DFT results

Calculations on Y2AgGa in P4/mmm with MACE-MPA-0 (machine-learned potential) (remark: without LO-TO splitting) yield a highest-frequency Γ mode without LO–TO splitting of 142 1/cm.